Simulation summary

## BaTm2CuO5 [Pnma]
r²SCAN+D4 results
ΔH_f: -3.1 eV atom⁻¹

## K2Si4O9 [P63/m]
PET-OMat (a learned potential that was trained on PBE), at its own relaxed structure and not DFT's results
ΔH_f: -2.6 eV atom⁻¹
experiment: K2Si4O9 (phase not stated): formation enthalpy = -4315.8 kJ/mol, or -2.982 eV/atom (298 K)